Q: What does RPBE on r2SCAN+rVV10 geometries give for an orthorhombic (Pca2_1) Hf0.5Zr0.5O2(001) ferroelectric capacitor with Ta-terminated TaN(111) electrodes at zero bias (8 cation planes thick, ordered alloy, rock-salt TaN strained to fit the film, abrupt single-domain model, polarization counted from cubic fluorite, with 1/2 O added and 1/2 H added for each outermost cation at its top interface) (remark: not checked against measurements; an electrode reconstructed)?
A: The energy per unit area for upward polarization relative to downward is 0.05 J/m2.